crystal, functional, ⟨d⟩ from the Ca site to its 10 NNs [Å]
calcium acetylide-II, r2SCAN meta-GGA, 2.790